DFT results

When the reaction N-H* + Ta(NMe2)5 → N-Ta(NMe2)4* + HNMe2 (Ta(NMe2)5 = pentakis(dimethylamido)tantalum) on amorphous Si3N4 with 4.3 NH2 and 4.3 NH per nm² (1.16 nm² cell) is calculated with r²SCAN+rVV10 (remark: one patch of a glass that a learned potential made; the slab has a lower form), the H-N distance at the transition state (a bond that the reaction forms) is 1.35 Å, the Ta-N distance at the transition state (a bond that the reaction forms) is 2.55 Å, the N-H distance at the transition state (a bond that the reaction breaks) is 1.27 Å, the Ta-N distance at the transition state (a bond that the reaction breaks) is 2.25 Å, the lower bound on the transition state's imaginary frequency is 1130 cm-1 and the zero-point correction to the transition-state energy (relative to the separated reactants) is -0.02 eV.
When the reaction N-H* + SiMe3(NMe2) → N-SiMe3* + HNMe2 (SiMe3(NMe2) = (dimethylamino)trimethylsilane) on TiN(111) slab with NH groups filling all the positions that would continue the N sublattice (cell footprint 0.93 nm²) is calculated with r²SCAN+rVV10, the H-N distance at the transition state (a bond that the reaction forms) is 1.04 Å, the Si-N distance at the transition state (a bond that the reaction forms) is 2.26 Å, the N-H distance at the transition state (a bond that the reaction breaks) is 2.29 Å, the Si-N distance at the transition state (a bond that the reaction breaks) is 2.01 Å, the lower bound on the transition state's imaginary frequency is 133 cm-1 and the zero-point correction to the transition-state energy (relative to the separated reactants) is 0.20 eV.
When the reaction O-Sn(NMe2)3* → O-Sn(NMe2)(NMeCH2)* + HNMe2 (hydrogen transfer between ligands; following O-H* + Sn(NMe2)4 → O-Sn(NMe2)3* + HNMe2; the grafted Sn is bonded to one O of the surface) on α-cristobalite SiO2(101) surface with a single-silanol density of 4.9 nm⁻² (cell cross-section 1.63 nm² parallel to the surface) is calculated with r²SCAN+rVV10, the H-N distance at the transition state (a bond that the reaction forms) is 1.13 Å, the Sn-C distance at the transition state (a bond that the reaction forms) is 2.53 Å, the C-H distance at the transition state (a bond that the reaction breaks) is 1.75 Å, the Sn-N distance at the transition state (a bond that the reaction breaks) is 2.20 Å and the lower bound on the transition state's imaginary frequency is 361 cm-1.
We ran r²SCAN+rVV10 on the reaction O-H* + Hf(NMe2)4 → O-Hf(NMe2)3* + HNMe2 (first ligand exchange) on hydroxylated wurtzite ZnO(0001) surface with a bridging OH density of 5.6 nm⁻² (cell cross-section 1.08 nm² parallel to the surface) (remark: the polar slab has an unscreened field) and found that its H-N distance at the transition state (a bond that the reaction forms) is 1.38 Å, its Hf-O distance at the transition state (a bond that the reaction forms) is 2.09 Å, its O-H distance at the transition state (a bond that the reaction breaks) is 1.16 Å, its Hf-N distance at the transition state (a bond that the reaction breaks) is 2.32 Å and its lower bound on the transition state's imaginary frequency is 900 cm-1.
We ran r²SCAN+rVV10 on the reaction O-H* + (O)2Hf(NEtMe)2* → (O)3Hf(NEtMe)* + HNEtMe (later ligand exchange; following O-H* + Hf(NEtMe)4 → O-Hf(NEtMe)3* + HNEtMe and then O-H* + O-Hf(NEtMe)3* → (O)2Hf(NEtMe)2* + HNEtMe; the grafted Hf is bonded to two O and one OH of the surface) on hydroxyl-covered α-Al2O3(0001) surface bearing 15.3 bridging OH groups nm⁻² (cell cross-section 1.37 nm² parallel to the surface) and found that its H-N distance at the transition state (a bond that the reaction forms) is 1.42 Å, its O-H distance at the transition state (a bond that the reaction breaks) is 1.13 Å, its Hf-N distance at the transition state (a bond that the reaction breaks) is 2.23 Å and its lower bound on the transition state's imaginary frequency is 563 cm-1.
We ran r²SCAN+rVV10 on the reaction O-H* + O-W(NtBu)2(NMe2)* → (O)2W(NtBu)2* + HNMe2 (later ligand exchange; following O-H* + W(NtBu)2(NMe2)2 → O-W(NtBu)2(NMe2)* + HNMe2; the grafted W is bonded to one O and one OH of the surface) on amorphous InGaZnO4 with 6.9 OH per nm² (1.16 nm² cell) (remark: one patch of a glass that a learned potential made) and found that its H-N distance at the transition state (a bond that the reaction forms) is 1.28 Å, its O-H distance at the transition state (a bond that the reaction breaks) is 1.23 Å, its W-N distance at the transition state (a bond that the reaction breaks) is 2.13 Å and its lower bound on the transition state's imaginary frequency is 1198 cm-1.
We ran r²SCAN+rVV10 on the reaction O-Zr(NMe2)3* → O-Zr(NMe2)(NMeCH2)* + HNMe2 (hydrogen transfer between ligands; following O-H* + Zr(NMe2)4 → O-Zr(NMe2)3* + HNMe2; the grafted Zr is bonded to two O of the surface) on hydroxylated monoclinic ZrO2(-111) with 4.5 bridging OH/nm² (cell cross-section 1.33 nm² parallel to the surface) and found that its H-N distance at the transition state (a bond that the reaction forms) is 1.36 Å, its Zr-C distance at the transition state (a bond that the reaction forms) is 2.37 Å, its C-H distance at the transition state (a bond that the reaction breaks) is 1.52 Å, its Zr-N distance at the transition state (a bond that the reaction breaks) is 2.28 Å and its lower bound on the transition state's imaginary frequency is 1391 cm-1.
We ran r²SCAN+rVV10 on the reaction Si-H* + SiH3(NSi2H6) → Si-SiH3* + disilazane on H-passivated Si(100)-2×1 with each dimer atom bonded to one H (cell footprint 1.18 nm²) and found that its H-N distance at the transition state (a bond that the reaction forms) is 1.06 Å, its Si-Si distance at the transition state (a bond that the reaction forms) is 3.08 Å, its Si-H distance at the transition state (a bond that the reaction breaks) is 2.31 Å, its Si-N distance at the transition state (a bond that the reaction breaks) is 1.86 Å, its lower bound on the transition state's imaginary frequency is 101 cm-1 and its zero-point correction to the transition-state energy (relative to the separated reactants) is 0.08 eV.
We ran r²SCAN+rVV10 on the reaction O-Hf(NMe2)3* → O-Hf(NMe2)(NMeCH2)* + HNMe2 (hydrogen transfer between ligands; following O-H* + Hf(NMe2)4 → O-Hf(NMe2)3* + HNMe2; the grafted Hf is bonded to two O of the surface) on hydroxylated monoclinic HfO2(-111) with 2.3 terminal and 2.3 bridging OH/nm² (cell cross-section 1.31 nm² parallel to the surface) and found that its H-N distance at the transition state (a bond that the reaction forms) is 1.34 Å, its Hf-C distance at the transition state (a bond that the reaction forms) is 2.35 Å, its C-H distance at the transition state (a bond that the reaction breaks) is 1.52 Å, its Hf-N distance at the transition state (a bond that the reaction breaks) is 2.25 Å and its lower bound on the transition state's imaginary frequency is 1351 cm-1.
We ran r²SCAN+rVV10 on the reaction O-H* + SiMe3(NMe2) → O-SiMe3* + HNMe2 (first ligand exchange) on GaN(0001), with OH on three in four of the top Ga atoms and H2O on the rest (cell cross-section 1.05 nm² parallel to the surface) (remark: the polar slab has an unscreened field) and found that its H-N distance at the transition state (a bond that the reaction forms) is 1.02 Å, its Si-O distance at the transition state (a bond that the reaction forms) is 2.06 Å, its O-H distance at the transition state (a bond that the reaction breaks) is 2.24 Å, its Si-N distance at the transition state (a bond that the reaction breaks) is 1.93 Å and its lower bound on the transition state's imaginary frequency is 68 cm-1.